formula  symmetry  system  theory  remark  calculated bandgap [eV]  measured
trigonal Ga₃PAsSb  P3m1, no. 156  -  HSE06 hybrid DFT  doubtful  0.35  -
MgSiP2  Cm  -  HSE06 hybrid DFT  -  0.97  MgSiP2 (chalcopyrite, I-42d): band gap 2.03 eV
chalcopyrite AgGaSe2  I-42d  +0.8% uniaxial strain along [110]  evGW0@r²SCAN  -  1.37  unstrained AgGaSe2 (chalcopyrite, I-42d): band gap 1.8 eV (298 K)
orthorhombic Mg₂BiN₃  Cmc2₁, no. 36  -  GW (G0W0 from r²SCAN)  -  1.58  -